bixbyite indium oxide, interstitial nitrogen atom, charge +2, spin 1/2, about C1 symmetry, nucleus: In with 5 O at 2.11 to 2.16 Å, 3.28 Å from the atom with the most spin / hybrid DFT (HSE06) / quadrupole coupling eQVzz/h of ¹¹⁵In: 241 MHz / field-gradient asymmetry η: 0.29 / net spin on the atom (in its Voronoi cell): 0.005 electrons / net s spin on the atom (in its PAW sphere): 0.002 electrons / net p spin on the atom (in its PAW sphere): 0.001 electrons / net d spin on the atom (in its PAW sphere): 0.001 electrons